Computed values

## PbSnSrRb2Se4 [Cm]
LDA results
remark: doubtful: it includes the strain energy of another functional's geometry
energy relative to the composition-weighted average of Rb2SrSn2Se4 and Rb2SrPb2Se4 in their C2/m forms: 0.457 meV per atom